First-principles data

Measurements on unstrained PtTe (ZrCl type, R-3m) find a = 3.963, c = 19.983 Å (monoclinic structure described in idealised rhombohedral symmetry, hexagonal axes). We ran r2SCAN+D3(BJ) on PtTe [R-3m] (-3.6% biaxial strain in the (10-10) plane) and found that its c is 19.43 Å, its ρ_calc is 12.22 g/cc, its ⟨d_NN⟩ is 2.589 Å, its min. Pt–1NN distance is 2.589 Å, its longest Pt bond length in the first coordination shell is 2.727 Å and its strain component in the direction normal to (101̄0) is 3.518 %.